DFT results

Sc2GeSe in R-3m, +3.38% shear strain between [0001] and [1-100] by HSE06 -> calculated bandgap energy 0.0 eV
SrZnGaN in P4/nmm by r²SCAN -> ΔEf -0.5 eV per atom